Computed values

crystal	symmetry	system	method	remark	highest Γ-point phonon frequency [cm-1]
CaRh2GaSi	I4mm	at 5 GPa	DFT (PBEsol)	without LO-TO splitting	395
N1 P1 Se1	P3₂	-	DFT (LDA)	without LO-TO splitting	1169